First-principles data

Al$_{5}$PAs$_{2}$Sb$_{2}$ (space group P1, #1), S$_\text{As}$ center (site 1 of 2), 1 in 6; PET-OMat-S (machine-learned potential); substitution energy E$_{sub}$ -0.19 eV
layered Li2MnO3 (space group C2/m), P substituting for O (site 2 of 2), 1 in 18; DFT-PBEsol; substitution energy E$_{sub}$ 6.44 eV
titanium carbide Ti$_{4}$C$_{3}$ (space group R$\bar{3}$m, #166), Cd$_\text{Ti}$ center (site 2 of 2), 1 in 16; DFT-PBE (remark: doubtful: it includes the strain energy of another functional's geometry); substitution energy E$_{sub}$ 2.95 eV
aluminum gallium nitride Al$_{2}$GaN$_{3}$ (space group I4/mmm, #139), S$_\text{N}$ center (next to 2 Al and 4 Ga), 1 in 15; RPBE (remark: doubtful: it includes the strain energy of another functional's geometry); substitution energy E$_{sub}$ 3.24 eV
HfZrO4 (space group P-4m2), Y substituting for Zr, 1 in 4; DFT-PBEsol; substitution energy E$_{sub}$ 2.23 eV
tin carbide SnC (space group P3m1, #156), Ga$_\text{Sn}$ center (site 1 of 5), 1 in 15; PET-OMat-S (machine-learned potential); substitution energy E$_{sub}$ 0.10 eV
Sb$_{2}$O$_{5}$ (space group Cmcm, #63), F$_\text{O}$ center (site 3 of 3), 1 in 30; r²SCAN+D4 (remark: doubtful: it includes the strain energy of another functional's geometry); substitution energy E$_{sub}$ 0.18 eV
indium gallium aluminum arsenide In$_{3}$Ga$_{2}$AlAs$_{6}$ (space group P3m1, #156), Ge$_\text{As}$ center (site 6 of 6), 1 in 18; optB88-vdW (remark: doubtful: it includes the strain energy of another functional's geometry); substitution energy E$_{sub}$ 1.33 eV